Computed values

- surface reaction AlH₃* + CuI* ⟶ AlH₃I* + Cu* on the Al-terminated (001) slab of θ-phase CuAl₂: rev-vdW-DF2 Cu-I distance in the transition state (breaking bond) 3.60 Å, Al-I distance in the transition state (forming bond) 3.92 Å, magnitude of the transition state's imaginary frequency (rigid slab) 27 cm-1, zero-point correction to the forward barrier 0.00 eV
- reaction AlH2* + CuI* → AlH2I* + Cu* on Cu(111): rev-vdW-DF2 (remark: close to its periodic image, so may depend on the cell's size) Cu-I distance in the transition state (breaking bond) 4.33 Å, Al-I distance in the transition state (forming bond) 3.36 Å, magnitude of the transition state's imaginary frequency (rigid slab) 33 cm-1, net Bader charge on the adsorbate in the transition state 0.18 e, zero-point correction to the forward barrier 0.00 eV